{"formula": "Sr3Al2As4", "sg": "C2/c, monoclinic", "xc": "r2SCAN meta-GGA", "shortest Sr nearest-neighbour distance [Å]": 3.073, "maximum first-shell bond length around strontium [Å]": 3.998}